crystal, symmetry, system, functional, remark, zero phonon line (electron capture at charge -1) [eV], relaxation energy (electron capture at charge -1) [eV], mean phonon energy (electron capture at charge -1) [meV], lower bound on the Huang Rhys factor (electron capture at charge -1), classical barrier to nonradiative capture (electron capture at charge -1) [eV], emission peak if radiative (electron capture at charge -1) [eV]
Ba1 Mg3 N4 Ti1, Cm, magnesium-on-titanium antisite defect, r2SCAN with HSE06 band edges, further charges may be stable, 2.28, 0.41, 53, 7.7, 2.12, 1.86